LDA gives wurtzite ZnO alloyed with Cd at 8.33% of the cation sites ((0001) film at +2% biaxial strain, one quasi-random Zn44Cd4O48 cell) (remark: the same calculation in r2SCAN+rVV10 missed its lab check) an in-plane optical dielectric constant (perpendicular to c) of 5.46 and an optical dielectric constant along the c-axis of 5.36. LDA gives wurtzite ZnO with Sc on 8.33% of the cation sites and compensating vacancies on 4.17% of the cation sites (stress-free, one quasi-random Zn42Sc4O48 cell) (remark: the same calculation in r2SCAN+rVV10 missed its lab check) an in-plane optical dielectric constant (perpendicular to c) of 4.57 and an optical dielectric constant along the c-axis of 4.63. LDA gives wurtzite-type GaN with zinc substituted on 8.33% and zirconium on 8.33% of the cation sites ((0001) film at +2% biaxial strain, one quasi-random Ga40Zn4Zr4N48 cell) (remark: the same calculation in r2SCAN+rVV10 missed its lab check) an in-plane optical dielectric constant (perpendicular to c) of 6.27 and an optical dielectric constant along the c-axis of 6.41. r²SCAN gives wurtzite-type GaN with magnesium substituted on 16.7% and titanium on 16.7% of the cation sites ((0001) film at +2% biaxial strain, one quasi-random Ga32Mg8Ti8N48 cell) (remark: the same calculation in r2SCAN+rVV10 missed its lab check) an in-plane optical dielectric constant (perpendicular to c) of 5.88 and an optical dielectric constant along the c-axis of 6.06. r2SCAN+rVV10 predicts that wurtzite-type AlN with gallium substituted on 4.17% and gadolinium on 4.17% of the cation sites (stress-free, one quasi-random Al44Ga2Gd2N48 cell) (remark: this method missed its lab check) has an in-plane optical dielectric constant (perpendicular to c) of 4.41 and an optical dielectric constant along the c-axis of 4.57. HSE predicts that wurtzite-structure ZnO with 12.5% cation-site occupancy by yttrium and 6.25% charge-compensating metal-site vacancies (stress-free, one quasi-random Zn39Y6O48 cell) (remark: the same calculation in r2SCAN+rVV10 missed its lab check) has an in-plane optical dielectric constant (perpendicular to c) of 3.66 and an optical dielectric constant along the c-axis of 3.73. LDA gives wurtzite-structure Zn0.67Mg0.33O with 4.17% cation-site occupancy by titanium and 4.17% charge-compensating metal-site vacancies (stress-free, one quasi-random Zn28Mg16Ti2O48 cell) (remark: the same calculation in r2SCAN+rVV10 missed its lab check) an in-plane optical dielectric constant (perpendicular to c) of 3.93 and an optical dielectric constant along the c-axis of 4.09. LDA predicts that wurtzite-structure ZnO with 4.17% cation-site occupancy by aluminum and 2.08% charge-compensating metal-site vacancies (stress-free, one quasi-random Zn45Al2O48 cell) (remark: the same calculation in r2SCAN+rVV10 missed its lab check) has an in-plane optical dielectric constant (perpendicular to c) of 4.82 and an optical dielectric constant along the c-axis of 4.86. HSE predicts that wurtzite-type Al0.67Sc0.33N with calcium substituted on 8.33% and titanium on 8.33% of the cation sites (stress-free, one quasi-random Al24Sc16Ti4Ca4N48 cell) (remark: the same calculation in r2SCAN+rVV10 missed its lab check) has an in-plane optical dielectric constant (perpendicular to c) of 5.07 and an optical dielectric constant along the c-axis of 5.34. LDA gives wurtzite ZnO alloyed with Ca at 50% of the cation sites (stress-free, one quasi-random Zn24Ca24O48 cell) (remark: the same calculation in r2SCAN+rVV10 missed its lab check) an in-plane optical dielectric constant (perpendicular to c) of 3.94 and an optical dielectric constant along the c-axis of 3.97.